First-principles data

| Compound | Space group | System | Theory | Surface energy per unit area [J/m²] |
|---|---|---|---|---|
| Y3Re5In | P63/mmc | (0001) surface | r²SCAN | 1.56 |
| CS2Zr2(0001) slab | P-3m1 | - | r²SCAN+rVV10 | 0.17 |